[PBEsol on HSE06 geometries] wurtzite GaN (P63mc), Ti on Ga's site, charge 0, spin 1/2, about Cs symmetry, nucleus: Ga with 4 N at 1.94 to 1.95 Å, 3.2 Å from the atom with the most spin, mean of 2 alike (remark: the sign means little, as η is near 1): CQ(⁶⁹Ga) = 1.20 MHz
[DD-PBE0 on HSE06 geometries] β-Ga2O3, Cr-for-Ga substitution, charge 0, spin 3/2, on the Ga site with 6 O at a mean 2.00 Å, about Cs symmetry, nucleus: Ga with 4 O at 1.83 to 1.87 Å, 3.34 Å from the atom with the most spin, mean of 2 alike: CQ(⁶⁹Ga) = 15.4 MHz, Voronoi spin population of the atom = 0.002 electrons
[DD-PBE0 on HSE06 geometries] InGaZnO4 (P2/m), Hf–vacancy defect pair (Hf_In–Va_Zn), Ga and Zn ordered in rows, charge 0, spin 1/2, on the In site with 6 O at a mean 2.19 Å, about C1 symmetry, nucleus: Ga with 5 O at 1.87 to 2.18 Å, 1.89 Å from the atom with the most spin (remark: this charge is never the stable one): CQ(⁶⁹Ga) = -10.3 MHz, Voronoi spin population of the atom = -0.009 electrons